Simulation summary

Compound; Space group; Theory; Remark; net spin moment [Bohr magnetons per atom]
U3N5; C2/m, #12; DFT (r2SCAN); the magnetic order is undecided; 0.38
AgRu3Fe3; C2/m, #12; DFT (r2SCAN); the magnetic order is undecided; 1.18
SnCu2O5; P1, #1; r²SCAN+rVV10; -; 0.00
MnZrB4; P6/mmm, #191; DFT (r2SCAN); -; 0.00